N on Si's site near the interface of pseudomorphic Si0.75Ge0.25 on Si(001), 3.7 Å deep on the Si side of interface 1, 4 Si bonds at the site by HSE06 (remark: one site in one model; this method missed its lab check; includes rebonding) -> ET,vert(+1→0) − EV(Si0.75Ge0.25) 0.48 eV, lattice relaxation energy following the vertical +1 → 0 transition 0.31 eV, ET,vert(0→+1) − EV(Si0.75Ge0.25) -0.24 eV, lattice relaxation energy following the vertical 0 → +1 transition 0.41 eV, mass-weighted structural difference between the equilibrium geometries in charge states +1 and 0 5.3 amu^½ Å
O vacancy near the SiO2/Si0.75Ge0.25(110) interface, Si0.75Ge0.25 coherently strained to Si, within a-SiO2, 0.3 Å beyond interface 1, first shell of 2 Si by HSE06 (remark: one site in one model; one charge is only metastable; includes a wider rearrangement of the stack; this method missed its lab check) -> ET,vert(-1→-2) − EV(Si0.75Ge0.25) 1.25 eV, lattice relaxation energy following the vertical -1 → -2 transition 0.28 eV, ET,vert(-2→-1) − EV(Si0.75Ge0.25) 0.57 eV, lattice relaxation energy following the vertical -2 → -1 transition 0.39 eV, mass-weighted structural difference between the equilibrium geometries in charge states -1 and -2 3.0 amu^½ Å